First-principles data

HSE06+D3(BJ) predicts that Hf<sub>3</sub>TiSe<sub>5</sub>Te<sub>3</sub> (P3m1, no. 156) has a near-Fermi-level density of states (DOS, window half-width ≈ 0.4 eV) of 0.187 states/eV per atom.
HISS predicts that a neutral Al vacancy in Ag6Al (R-3) (28-atom cell) has a near-Fermi-level density of states (DOS, window half-width ≈ 0.4 eV) of 0.241 states/eV per atom.
TPSS predicts that SrCaMg<sub>8</sub>Ge<sub>6</sub> (I4/mmm, no. 139) has a near-Fermi-level density of states (DOS, window half-width ≈ 0.4 eV) of 0.201 states/eV per atom.
HSE06 predicts that a neutral Ga vacancy (site 3 of 3) in Y2PdCu3Ga4 (P-4m2) (30-atom cell) has a near-Fermi-level density of states (DOS, window half-width ≈ 0.4 eV) of 0.403 states/eV per atom.
HSE06 gives Pt replacing Rh in YRh<sub>4</sub>Ge<sub>2</sub> (P4<sub>2</sub>/mnm, no. 136) (1-in-16 replacement) a near-Fermi-level density of states (DOS, window half-width ≈ 0.4 eV) of 0.441 states/eV per atom.
LDA gives Ru replacing Pt in A15 Nb<sub>3</sub>Pt (Ru doping level: 25%) a near-Fermi-level density of states (DOS, window half-width ≈ 0.4 eV) of 0.975 states/eV per atom.
HSE06 predicts that Ta<sub>2</sub>NbSi<sub>3</sub>C<sub>6</sub> (P3m1, no. 156) has a near-Fermi-level density of states (DOS, window half-width ≈ 0.4 eV) of 0.153 states/eV per atom.
LDA gives Hf<sub>6</sub>TiN<sub>7</sub> (I4/mmm, no. 139) a near-Fermi-level density of states (DOS, window half-width ≈ 0.4 eV) of 0.336 states/eV per atom.
HSE06 predicts that Ti<sub>4</sub>Co<sub>7</sub>Ge<sub>6</sub> (Im-3m, no. 229) (remark: doubtful: the average over energy may be far from the value at the Fermi level itself, and can even change the other way) has a near-Fermi-level density of states (DOS, window half-width ≈ 0.4 eV) of 0.636 states/eV per atom.
r²SCAN+D3(BJ) predicts that MgAuSb (I-4m2, no. 119) ((001) biaxial strain, ε<sub>∥</sub> = -2%) has a near-Fermi-level density of states (DOS, window half-width ≈ 0.4 eV) of 0.144 states/eV per atom.
HSE06 predicts that Zr<sub>6</sub>In<sub>2</sub>N (Fm-3m, no. 225) has a near-Fermi-level density of states (DOS, window half-width ≈ 0.4 eV) of 0.803 states/eV per atom.
LDA predicts that Si replacing C in Ti<sub>2</sub>GaC MAX phase (P6<sub>3</sub>/mmc, no. 194) (Si doping level: 12.5%) has a near-Fermi-level density of states (DOS, window half-width ≈ 0.4 eV) of 0.441 states/eV per atom.